DFT results

- PbTe3 in P4/mmm: r2SCAN meta-GGA lattice constant a 4.575 Å, lattice constant c 6.440 Å, density 7.268 g/cm³, mean distance to the nearest neighbour 3.220 Å, mean distance from Pb to its 6 nearest neighbours 3.230 Å
- C2GeInSc4 in P-6m2: r2SCAN meta-GGA lattice constant a 3.334 Å, lattice constant c 14.63 Å
- In3Rh2, (0001)-oriented slab, film thickness ~11 Å: DFT (PBEsol) lattice constant a 4.465 Å, mean distance to the nearest neighbour 2.716 Å, height between the outermost atoms 9.293 Å
- Mg3Zn2 in C2/m: r2SCAN meta-GGA lattice constant a 8.949 Å, lattice constant b 5.518 Å, lattice constant c 4.444 Å
- Pt5Rh3 in I4/mmm, Ag replacing Pt (Ag_Pt) (next to 6 Pt and 6 Rh), 1 of 20 replaced: r2SCAN meta-GGA lattice constant a 5.513 Å, lattice constant c 7.762 Å, mean distance from the doped site to its 12 nearest neighbours 2.767 Å, change in volume per atom 0.298 %
- Cu2LaO2Te2Y in P4mm: r2SCAN meta-GGA lattice constant a 4.079 Å, lattice constant c 9.399 Å
- 2H delafossite silver aluminum oxide, Cu replacing Ag (Cu_Ag), 1 of 8 replaced: r2SCAN meta-GGA lattice constant a 2.875 Å, lattice constant c 12.14 Å, mean distance from the doped site to its 2 nearest neighbours 1.950 Å, change in volume per atom -1.274 %
- MnFeSi2 in Fm-3m: DFT (PBEsol) lattice constant a 5.495 Å
- Bi6MoO12 in R-3, P replacing O (P_O) (next to 2 Bi), 1 of 24 replaced: HSE06 hybrid DFT lattice constant a 10.69 Å, lattice constant c 9.657 Å, mean distance from the doped site to its 2 nearest neighbours 2.619 Å
- Co2Fe3Ni2 in R3m: DFT (PBEsol) lattice constant a 2.463 Å, lattice constant c 42.83 Å
- Heusler Cu2InMn, Re replacing Mn (Re_Mn), 1 of 8 replaced: r2SCAN meta-GGA lattice constant a 6.163 Å, mean distance from the doped site to its 8 nearest neighbours 2.663 Å, change in volume per atom -0.216 %
- NbSi8W3 in P4/mmm, Zn replacing Si (Zn_Si) (site 4 of 4), 1 of 32 replaced: r2SCAN meta-GGA lattice constant a 3.218 Å, lattice constant c 15.91 Å, mean distance from the doped site to its 10 nearest neighbours 2.679 Å, change in volume per atom 0.332 %
- Ru6TaTi in P4/mmm: r2SCAN meta-GGA lattice constant a 3.836 Å, lattice constant c 7.774 Å
- Cd5HgSe4Te2 in Cm, Bi replacing Te (Bi_Te) (next to 3 Cd and 1 Hg), 1 of 6 replaced: r2SCAN meta-GGA lattice constant a 16.56 Å, lattice constant b 4.372 Å, lattice constant c 10.69 Å, mean distance from the doped site to its 4 nearest neighbours 2.830 Å, change in volume per atom 0.122 %
- indium(III) nitride in F-43m, Ru replacing In (Ru_In), 1 of 16 replaced: r2SCAN meta-GGA lattice constant a 4.987 Å, mean distance from the doped site to its 4 nearest neighbours 1.963 Å, change in volume per atom -0.756 %
- CaF2 in Fm-3m, Cu substituting for Ca, 1 in 8: HSE06 hybrid DFT lattice constant a 5.450 Å, mean distance from the doped site to its 8 nearest neighbours 2.298 Å, change in volume per atom -1.184 %